Compound	Space group	Case	Method	Remark	Result
Co₃Pt₂	R-3m, rhombohedral	-	HISS	-	average volume per atom 13.9 Å^3/atom
Ir₅Si	Cmmm, orthorhombic	cell parameters taken from Co₅Si	PET-OMat-S (machine-learned potential)	without LO-TO splitting	highest Γ-point phonon frequency 471 1/cm
CdI2-type PdTe₂	-	-0.75% [0001] uniaxial strain	LDA	-	lowest optical-branch frequency at the BZ center (negative for an imaginary mode) 84.77 1/cm
In₂AlGaNAs₃	Pmm2, orthorhombic	-	PET-OMAD-S (machine-learned potential)	without LO-TO splitting	highest Γ-point phonon frequency 485 1/cm